DFT (LDA) run on KCl2F (P4/mmm) finished: reciprocal of the direction-averaged inverse hole effective mass = 1.786 mₑ, C11 = 46.03 GPa, C12 = 18.84 GPa, C13 = 7.83 GPa, C33 = 127.7 GPa
rVV10 run on ordered Sn0.25Ge0.75Se0.75Te0.25 (Pm) finished: reciprocal of the direction-averaged inverse hole effective mass = 0.398 mₑ, G_VRH = 14.84 GPa, Hill-averaged Young's modulus = 37.47 GPa, VRH Poisson's ratio = 0.262
AM05 run on Li2SiSe3 (Cc) (remark: doubtful) finished: reciprocal of the direction-averaged inverse hole effective mass = 0.699 mₑ
DFT-r2SCAN run on CsPd2H (Fd-3m) (remark: doubtful) finished: reciprocal of the direction-averaged inverse hole effective mass = 0.731 mₑ